Simulation summary

According to GGA-PBEsol, the (10-10) surface of AlGeO3 (P-31m) (12.6 Å film) has a computed band gap Eg of 3.0 eV.

According to HSE, K substituting for Rb (8-fold site) in tetragonal Rb<sub>3</sub>MgH<sub>5</sub> (I4/mcm) (1/12 substitution) has a length of lattice vector a of 7.901 Å, a lattice parameter c of 12.30 Å, an average bond length at the dopant site (8 nearest neighbors) of 2.978 Å and a relative variation of the volume per atom of -1.104 %.